Compound	Symmetry	System	Functional	Antimony nuclear quadrupole coupling e²Qq [mm/s]	Principal component of the electric field gradient at the antimony site [×10²¹ V/m²]	Electric field gradient asymmetry η at the antimony nucleus
MoSbO5	P2_1/c, no. 14	121Sb Mössbauer spectrum	r²SCAN	4.25	-9.69	0.23
LaCo2Sb2	I4/mmm	121Sb Mössbauer spectrum	r²SCAN	-9.05	20.6	0.00